First-principles data

HfGa4 in Im-3m
functional: DFT-PBEsol
calculated energy band gap: 0.00 eV

ordered Rb0.5Li0.5Ta0.5Nb0.5O3 in No. 146, fixed KLiTaNbO6 cell
functional: HSE06@PBE
calculated energy band gap: 4.55 eV